Simulation summary

At the GGA-PBEsol level, randomly placed B atoms on Si sites in CoSi [P213] (3.1 per 100 lattice sites, or 6% of the Si sites, begun with parallel moments) shows a shortest distance from B to the nearest B of 2.61 Å, a shortest distance from B to the nearest Si of 2.53 Å, a shortest distance from B to the nearest Co of 2.08 Å, a shortest distance from Si to the nearest Si of 2.60 Å, a shortest distance from Si to the nearest Co of 2.22 Å and a shortest distance from Co to the nearest Co of 2.49 Å.